{"compound": "ordered In₀.₂₅Al₀.₇₅P", "space_group": "P4̄3m", "system": "substitutional Ir on the In site, ordered alloy", "method": "DD-RSH-CAM", "nearest-neighbour Ir–P distance, charge state +2 [Å]": 2.27, "off-centre displacement of the Ir atom at charge +2 [Å]": 0.02, "nearest-neighbour Ir–P distance, charge state +1 [Å]": 2.28, "off-centre displacement of the Ir atom at charge +1 [Å]": 0.07, "nearest-neighbour Ir–P distance, charge state 0 [Å]": 2.31, "off-centre displacement of the Ir atom at charge 0 [Å]": 0.01}